Calculated properties

Calculations on Mg₅ZnO₆ (space group R3) with r²SCAN+D4 yield a computed energy band gap of 3.6 eV.

In the lab, unstrained Sb (amorphous) shows a band gap of 0.1 eV. With WC, we obtain for rhombohedral Sb (+1% (0001) biaxial strain) a computed energy band gap of 0.0 eV.

With r²SCAN+rVV10, we obtain for Mg₃GaAlO₆ (space group R3m) (+1.5% [0001] uniaxial strain, lateral dimensions fixed) a computed energy band gap of 3.7 eV.

Calculations on Sc₃InAl₂N₆ (space group C2) with DFT-HSE06 yield a computed energy band gap of 2.5 eV.

Measurements on AlP (phase not stated) find a band gap of 2.5 eV (indirect, at low temperature). With GW (G0W0 from LDA), we obtain for 2H-AlP a computed energy band gap of 2.8 eV.

With HSE06@PBE, we obtain for HfSnSiGeO₈ (space group I4̄m2) a computed energy band gap of 4.4 eV.

With DFT-PBE, we obtain for Ta₂Nb₃C₅ (space group Immm) (under uniaxial strain of -0.75% in the [100] direction) a computed energy band gap of 0.0 eV.

Calculations on AgAuF₄ (space group I4/mcm) (-2% (001) biaxial strain) with PBE0@PBE yield a computed energy band gap of 3.8 eV.